Sb1 Sn1 Te3 in P21/m was studied in hybrid DFT (HSE06), where its calculated Eg (with SOC) equals 0.00 eV.

Ba1 Pd1 Sb2 Zn1 in P4/nmm was studied in hybrid DFT (HSE06), where its calculated Eg (with SOC) equals 0.00 eV.

Hf5 N2 Zr2 in C2/m was studied in DFT (r2SCAN), where its calculated Eg (with SOC) equals 0.00 eV.

Within hybrid DFT (HSE06), Ge1 Te4 Zr4 in C2/m is found to have a calculated Eg (with SOC) of 0.00 eV.

MnRh2Te2Se2 in C2/m was studied in DFT (r2SCAN), where its calculated Eg (with SOC) equals 0.00 eV.

Ag1 Cl1 Te1 in C2/m was studied in hybrid DFT (HSE06), where its calculated Eg (with SOC) equals 0.00 eV.

O13 Ta6 in C2/m was studied in hybrid DFT (HSE06), where its calculated Eg (with SOC) equals 0.00 eV.

Fe1 Si1 Ta4 in P4/mcc was studied in DFT (r2SCAN), where its calculated Eg (with SOC) equals 0.00 eV.

Within hybrid DFT (HSE06), Se3 Sn4 Te1 in Pm is found to have a calculated Eg (with SOC) of 0.00 eV.

Within hybrid DFT (HSE06), Se1 Te1 Ti1 in P3m1 is found to have a calculated Eg (with SOC) of 0.00 eV.

Within DFT (r2SCAN), B2 Ru5 Ta2 W1 in P4/mbm is found to have a calculated Eg (with SOC) of 0.00 eV.

Au1 Bi4 Te7 in P-3m1 was studied in r2SCAN+rVV10, where its calculated Eg (with SOC) equals 0.00 eV.

Ag1 Au1 Zn1 in Imm2 was studied in DFT (r2SCAN), where its calculated Eg (with SOC) equals 0.00 eV.

Zr4CoPt in I422 was studied in DFT (r2SCAN), where its calculated Eg (with SOC) equals 0.00 eV.

Within DFT (r2SCAN), As1 Co2 Sb1 in Pmmn is found to have a calculated Eg (with SOC) of 0.00 eV.

Sc3Au2Al3 in P-62m was studied in DFT (r2SCAN), where its calculated Eg (with SOC) equals 0.00 eV.

Within DFT (r2SCAN), Pt5 Sn1 Zn2 in Pbam is found to have a calculated Eg (with SOC) of 0.00 eV.

Within DFT (r2SCAN), Co3 Mg2 Sb1 in R-3m is found to have a calculated Eg (with SOC) of 0.00 eV.

In5 Sb1 in Amm2 was studied in DFT (r2SCAN), where its calculated Eg (with SOC) equals 0.00 eV.

Au1 Mn1 Pt1 Zn1 in P4mm was studied in DFT (r2SCAN), where its calculated Eg (with SOC) equals 0.00 eV.

Within DFT (r2SCAN), Hf1 Ti1 W4 in F-43m is found to have a calculated Eg (with SOC) of 0.00 eV.

Within hybrid DFT (HSE06), K2 S1 Se1 Tl1 in P21/m is found to have a calculated Eg (with SOC) of 0.00 eV.

Au5 Cu1 Sc6 in Cmmm was studied in DFT (r2SCAN), where its calculated Eg (with SOC) equals 0.00 eV.

Ru1 Si2 Ta2 in P4/mbm was studied in hybrid DFT (HSE06), where its calculated Eg (with SOC) equals 0.00 eV.

Mn2 Pt9 Ti1 in P4/mmm was studied in DFT (r2SCAN), where its calculated Eg (with SOC) equals 0.00 eV.

Within hybrid DFT (HSE06), As1 La5 Sn3 in P63/mcm is found to have a calculated Eg (with SOC) of 0.00 eV.

Ti4NbBi4 in I4/m was studied in DFT (r2SCAN), where its calculated Eg (with SOC) equals 0.00 eV.

Within r2SCAN+rVV10, LaPdBi2 in I4/mmm is found to have a calculated Eg (with SOC) of 0.00 eV.

Within DFT (r2SCAN), Au1 Co2 Sc6 in Immm is found to have a calculated Eg (with SOC) of 0.00 eV.

Al1 Pt2 Zn1 in P4/mmm was studied in DFT (r2SCAN), where its calculated Eg (with SOC) equals 0.00 eV.

Within hybrid DFT (HSE06), Au2 P1 Sb1 Sr2 in P-6m2 is found to have a calculated Eg (with SOC) of 0.00 eV.

Ca1 Sb2 Sn2 in Cmcm was studied in hybrid DFT (HSE06), where its calculated Eg (with SOC) equals 0.00 eV.